When Nb3VN4 in P-6m2 is calculated with RPBE, the DOS near E_F (about ±0.2 eV) is 0.143 states/eV per atom.
When hexagonal Co5Cu in #189 (+3.6% [1-100] uniaxial strain) is calculated with PET-OMat-S (machine-learned potential), the V/N is 11.1 Å³/atom.
We ran DFT-LDA on cubic ThRu2 in #227 and found that its DOS near E_F (about ±0.2 eV) is 1.200 states/eV per atom.
When Te3O4 in Pmmm (at 2 GPa) is calculated with PBEsol+D3(BJ) (remark: doubtful: the gap is so narrow that the bands may be crossed or inverted), the calculated smallest direct gap is 0.427 eV.